* Nb2N (#162), H(i) defect, most stable position, H coordination: 6 Nb + 2 N: r²SCAN closest H-Nb contact 2.19 Å, closest H-N contact 2.53 Å, separation of the hydrogen atom from the closest ideal H-neighboring niobium lattice site 2.18 Å
* dried non-crystalline SiO2 featuring exposed, strained Si sites and free OH groups at an areal density of 1.4 nm⁻², reaction SiH3Me → SiH2Me* + H* (opening one of the surface's Si-O bonds; SiH3Me = methylsilane), supercell area 1.45 nm², p_gas = 10 Pa: transition-state theory on r2SCAN+rVV10 (remark: this method missed its lab check on sticking probabilities; one patch of a glass that a learned potential made; the product can fall back, so it assumes a further step that takes 1 s; the slab has a lower form) log10 of the net rate per site in s⁻¹ at 150 °C, ignoring competing reactions 0.9, log10 of the net rate per site in s⁻¹ at 250 °C, ignoring competing reactions 0.7, log10 of the net rate per site in s⁻¹ at 350 °C, ignoring competing reactions 0.3, log10 of the net rate per site in s⁻¹ at 450 °C, ignoring competing reactions -1.2
* gas-phase ion-pair formation e⁻ + WO2(NMe2) → WO2⁻ + NMe2⁺ + e⁻: CCSD(T)//ωB97X-D3(BJ) (remark: not checked against measurements; spin-contaminated; a ground state's spin is unsure; the ion is taken intact, though it has a lower isomer) 0 K thermochemical threshold energy 11.17 eV
* TiSi2 (#70), vacancy-mediated Co diffusion, at a Ti lattice site with a paired Ti vacancy, cell axes ordered a < b < c, rich limits bounded by the pure elements or by spontaneously forming vacancies, no competing compounds included: PBEsol on r2SCAN geometries (remark: the same calculation in r2SCAN missed its lab check; a structure wasn't relaxed in its final electronic state; an upper bound; diffusion in real samples may be far faster) activation energy for diffusion including vacancy formation in the titanium-rich limit 7.94 eV, activation energy for diffusion including vacancy formation in the silicon-rich limit 5.93 eV
* amorphous oxide with a metal composition of In:Ga:Zn = 1:1:4, Zn atom (bonded to 4 O; to 5 O without the defect; 2.37 Å from the defect) at an O vacancy holding one H (charge -1; as H on metal; the missing O was bonded to 1 In, 1 Ga and 2 Zn; nearest metals Zn at 1.6 Å, In at 1.6 Å, Zn at 2.1 Å, Zn at 2.4 Å and Ga at 2.9 Å): LAK on r2SCAN geometries (remark: such values missed their lab check; a learned potential made the glass; it may ionize in a larger cell; metals trap two of the electrons, and in HSE06 such forms are almost never as stable as charge +1) ⁶⁷Zn C_Q 20.7 MHz
* polar dissociation of an isolated LaCl3(OH2) molecule to LaCl2(OH2)⁺ and Cl⁻ by electron impact: CCSD(T)//ωB97X-D3(BJ) (remark: not checked against measurements) 0 K thermochemical threshold energy 7.26 eV
* SiF3(ads) → SiF2(ads) + F(ads) on Si-terminated IrSi(011) (axes b < a < c): optB88-vdW//rev-vdW-DF2 (remark: not checked against measurements) ΔrE for separately adsorbed species -0.40 eV
* H3PO4-assisted hydrolysis of the Si–N bond in the silicon nitride cluster model Si(NHSiH3)(OH)2-NHSiH3 in aqueous solution, 3 extra explicit H2O, [etchant] = 1 M, associative pathway: ωB97M-V/SMD//B3LYP-D4 (remark: this method missed its lab check) ΔE(IM3, adduct) relative to separated reactants -84.6 kJ/mol, electronic energy of the fourth transition structure (breaking of the Si–N bond) measured from the reactants at infinite separation -60.9 kJ/mol, electronic energy of the post-reactive complex measured from the reactants at infinite separation -97.9 kJ/mol
* complex formation in water ([GaCl2(H2O)4]⁺ + Cl⁻ ⇄ [GaCl3(H2O)] + 3 H2O): ωB97M-V/SMD//B3LYP-D4 with 12 explicit outer waters plus a DLPNO-CCSD(T) correction found without them (remark: the same calculation in ωB97M-V/SMD missed its lab check; the method's mean absolute error on like measurements is 2.3 log units) log10 of the association constant at 25 °C 1.8
* otherwise hydrogen-covered silicon (110) face, band of the rock of SiH3 bonded to Si (mixed with the motion of the slab's own bonds; 2 modes per cell) at the reacting site after the step SiH4(g) → SiH3* + H* (at two bonded surface atoms (bare Si and bare Si)), 1.3 nm² surface cell: r2SCAN+rVV10 (remark: not checked against measurements; this method's intensities are noisy on Si and Ge, and weak ones by twofold or more; the product may have lower forms) IR band intensity per simulation cell (electric field along the surface normal) 0.6 km/mol
* tetragonal (P42/nmc) ZrO2 with Gd on 3.12% of the cation sites and Nb on 3.12% of the cation sites, stress-free, one quasi-random Zr30GdNbO64 cell: r²SCAN (remark: the same calculation in r2SCAN+rVV10 missed its lab check) tr(ε^S)/3 (static, relative) 56.0, lowest eigenvalue of the clamped static dielectric tensor 18.7, ε2^S (static, ε1^S ≤ ε2^S ≤ ε3^S, principal values) 71.5, greatest principal value of the static relative permittivity tensor at zero strain change 77.8
* amorphous oxide with a metal composition of In:Ga:Zn = 1:2:1, O atom (bonded to 1 In, 1 Ga and 1 Zn; 2.83 Å from the defect) at an O vacancy holding two H (charge 0; as two H on metals; the missing O was bonded to 1 In, 2 Ga and 1 Zn; nearest metals Ga at 1.8 Å, Ga at 2.1 Å, In at 2.1 Å, Zn at 2.6 Å and Zn at 3.6 Å): HSE06 on r2SCAN geometries (remark: such values missed their lab check; a learned potential made the glass) nuclear quadrupole coupling constant C_Q of ¹⁷O 4.92 MHz